Calculated properties

According to transition-state theory on r²SCAN+rVV10, the reaction GeCl4(g) → GeCl3* + Cl* (dissociative adsorption; GeCl3 goes to the Ge rest atom and Cl to the Ge adatom) at an adatom and the nearest rest atom (bare Ge and bare Ge) on clean Ge(111)-(2×2) adatom reconstruction (lateral cell area of 1.66 nm²) (remark: this method missed its lab check on barriers; the saddle may be that of another motion) has a log10 of the reaction rate per free site in s⁻¹ from the gas at 1 Torr and 400 °C of 4.4 and a log10 of the reaction rate per free site in s⁻¹ from the gas at 1 Torr and 500 °C of 4.1. At the transition-state theory on HSE06-D3(BJ)//r²SCAN+rVV10 with a ωB97M-V cluster correction level, the reaction O-H* + GaCl3 → O-GaCl2* + HCl (first ligand exchange) on (101) face of α-cristobalite (SiO₂) bearing 4.9 single silanols (≡Si–OH) per square nanometre (lateral cell size 1.63 nm²) (remark: r2SCAN+rVV10 missed its lab check on barriers) shows a log10 of the reaction rate per free site (s⁻¹) from the gas phase at 1 Torr and 400 °C of 4.1, a lg(k/s⁻¹) for passage over the barrier from the adsorbed state at 100 °C of 1.8, a lg(k/s⁻¹) for passage over the barrier from the adsorbed state at 200 °C of 4.0, a lg(k/s⁻¹) for passage over the barrier from the adsorbed state at 300 °C of 5.5 and a lg(k/s⁻¹) for passage over the barrier from the adsorbed state at 400 °C of 6.5. At the transition-state theory on HSE06-D3(BJ)//r²SCAN+rVV10 with a ωB97M-V cluster correction level, the etch step (*Si)2(*SiH)Si• + COF2(g) → (*Si)2(*SiH)SiF + COF(g) (the dangling bond taking F from COF2) on Si(100)-(2×1), with one H on each dimer atom (1.18 nm² cell) (remark: r2SCAN+rVV10 missed its lab check on barriers; semilocal DFT tends to lower or remove radicals' barriers) shows a log10 of the reaction rate per free site in s⁻¹ from the gas phase at 1 Torr and 25 °C of -18.5, a log10 of the reaction rate per free site in s⁻¹ from the gas phase at 1 Torr and 250 °C of -9.3, a log10 of the reaction rate per free site in s⁻¹ from the gas phase at 1 Torr and 600 °C of -4.2, a log10 of the rate constant in s⁻¹ for passage from the adsorbed state through the TS at 25 °C of -10.8 and a log10 of the rate constant in s⁻¹ for passage from the adsorbed state through the TS at 250 °C of -0.7.